| Formula | Space group | System | Method | Remark | Result |
|---|---|---|---|---|---|
| Sn4PtS8Se2 | P3m1 | Bi substituting for Se (next to 3 Pt), 1 in 6 | optB88-vdW | doubtful: it includes the strain energy of another functional's geometry | substitution energy 0.70 eV |
| LaAl3Si | I4mm | V_La^{0} center, 25 atoms/cell | r2SCAN+rVV10 | - | density of states within about 0.4 eV of the Fermi level 0.421 states/eV per atom |
| YPt2Ni3 | P6/mmm | - | r2SCAN+rVV10 | - | density of states within about 0.4 eV of the Fermi level 0.780 states/eV per atom; spin polarisation near the Fermi level -43.83 %; largest spin moment on one atom 0.647 μB |
| Zr6Sn2O | P4/mnc | Hf_Zr center (13-fold site), 1 out of 24 | HSE | - | density of states within about 0.4 eV of the Fermi level 0.474 states/eV per atom |
| ordered Ta1.6Nb0.4C | P-1 | Mn_Ta center (site 1 of 4), 1 out of 16 | PET-OMat-S (machine-learned potential) | - | substitution energy 1.37 eV |
| Rh3Zn | R-3m | - | DFT-LDA | - | density of states within about 0.4 eV of the Fermi level 1.199 states/eV per atom |
| CaPd4Sn2(101) | I4/mcm | slab thickness = 8.7 Å | HSE | - | calculated band gap 0.00 eV |
| BeAs2 | P21/c | As_i^{0} center, 48 atoms/cell | GGA-PBEsol | - | net spin moment of the cell 1 μB; largest spin moment on one atom 0.219 μB |
| Sc2Ni6B(111) | Fm-3m | slab thickness = 17.3 Å | HSE | - | calculated band gap 0.00 eV |
| Cd6SSe5 | Cmmm | - | GGA-PBEsol | - | formation energy -0.48 eV per atom |
| ordered ZnSe0.5Te0.5(010) | Cm | slab thickness = 6.2 Å | r2SCAN+D4 | - | electron affinity 3.44 eV |
| MgYPd(001) | Pnma | slab thickness = 17.1 Å | BEEF-vdW | - | work function 3.27 eV |